Simulation summary

With PBEsol, we obtain for WSiC2 (space group R3m) (remark: without LO-TO splitting) a highest optical phonon frequency at Γ of 781 cm⁻¹.
With PET-OMAD-S (machine-learned potential), we obtain for NbMo (space group P4/nmm) (remark: without LO-TO splitting) a highest optical phonon frequency at Γ of 249 cm⁻¹.